Computed values

gaseous ZnMe(OSiH3), name: methyl(siloxo)zinc / binary-encounter-Bethe (BEB) theory on G0W0 levels//ωB97X-D3(BJ) (remark: not checked against measurements) / E(σ_max) for electron-impact ionization: 82 eV
gaseous SH(OMe), name: hydrido(methoxo)sulfur / binary-encounter-Bethe (BEB) theory on G0W0 levels//ωB97X-D3(BJ) (remark: not checked against measurements) / E(σ_max) for electron-impact ionization: 75 eV
gaseous SiPh, name: phenylsilicon / binary-encounter-Bethe (BEB) theory on G0W0 levels//ωB97X-D3(BJ) (remark: not checked against measurements) / E(σ_max) for electron-impact ionization: 65 eV
gaseous GeF4(py), name: tetrafluoro(pyridine)germanium / binary-encounter-Bethe (BEB) theory on G0W0 levels//ωB97X-D3(BJ) (remark: not checked against measurements) / E(σ_max) for electron-impact ionization: 92 eV